Simulation summary

compound  symmetry  system  theory  density of states within about 0.4 eV of the Fermi energy [states/eV per atom]
La2IrNi4Sb3  #115  point defect Ni_Sb^{×} (4-fold site), 30-site supercell  HISS  0.530
Y3ZrRh4  #123  point defect V_Y^{×} (14-fold site), 32-site supercell  r²SCAN+SOC  0.498